According to DFT (r2SCAN), rhombohedral CuPdBa2 (R3m) has a specific surface energy of the easiest face in its most favourable termination of 0.40 J m⁻² and a work function of the most stable termination of the lowest-energy surface of 2.21 eV.

At the r²SCAN, against HSE06's band edges level, beryllium at the aluminum position (Be_Al) in orthorhombic AlKO2 shows a distance of the deepest charge transition level from the closer band edge of 2.23 eV, an acceptor transition level relative to the valence band maximum of 2.23 eV, a classical barrier for nonradiative carrier capture of 1.14 eV and an acceptor-related photoluminescence band maximum ħω_max of 2.39 eV.

According to r²SCAN+rVV10, with faces that a learned potential relaxed and DFT didn't, Ba3Cu11 (Immm) (face: (1 0 0)) has an E_f (5 nm NP, from slabs relaxed by MLIP, not DFT) of 0.169 eV/atom.

According to hybrid DFT (HSE06), olivine CoLiAsO4 has a calculated min. direct gap of 4.00 eV.